Within LDA on r2SCAN+rVV10 geometries, a slab model of the tetragonal Hf0.5Zr0.5O2 (001) surface (P42/nmc, free-standing, 6 cation layers) (indices in the a, b, c = 3.6, 3.6, 5.2 Å setting, Hf/Zr alternating plane by plane, after adsorption of 1 H2O per side per 26 Å² cell) (remark: not checked against measurements; the film left that phase as it relaxed, and what it became depends on the search) is found to have a surface excess energy per unit area relative to the parent crystal and gaseous H2O at 0 K, averaged over both sides of 0.153 J/m2 and an E_rel w.r.t. monoclinic P21/c bulk and H2O(g) at 0 K of 125.4 meV per cation.
Within HSE06 on r2SCAN+rVV10 geometries, a vacuum-separated HfO2 (001) slab containing 6 cation planes and constructed from the non-centrosymmetric orthorhombic structure (space group Pca2_1) (polar axis along c, clean surfaces, labeled by the as-cut polarization) (remark: not checked against measurements; the film left that phase as it relaxed, and what it became depends on the search) is found to have a slab energy in excess of the bulk crystal divided by the total area of both surfaces of 1.376 J/m2, a ΔE vs. bulk monoclinic (P21/c) of 447.5 meV per cation and a vacuum level offset ΔE_vac (positive polar face minus negative polar face) of 0.00 eV.
Within one-shot HSE06 on r2SCAN+rVV10 orbitals and geometries, a vacuum-separated ZrO2 (001) slab containing 4 cation planes and constructed from the non-centrosymmetric orthorhombic structure (space group Pca2_1) (polar axis [001], clean surfaces, cell relaxed in plane, unrelaxed areas, surfaces named by the polarization before relaxation) (remark: not checked against measurements; the film left that phase as it relaxed, and what it became depends on the search) is found to have a slab energy in excess of the bulk crystal divided by the total area of both surfaces of 0.731 J/m2 and a ΔE vs. bulk monoclinic (P21/c) of 366.7 meV per cation.